[r2SCAN+rVV10] co-substituted antipolar Pbca-ZrO2 with V at a cation fraction of 12.5% and N at an anion fraction of 6.25%, σ = 0, single SQS configuration, Zr28V4O60N4: mean V charge state from Bader partitioning, positive for electron loss = 2.17 e, mean Zr charge state from Bader partitioning, positive for electron loss = 2.68 e, mean O charge state from Bader partitioning, positive for electron loss = -1.32 e, mean N charge state from Bader partitioning, positive for electron loss = -1.14 e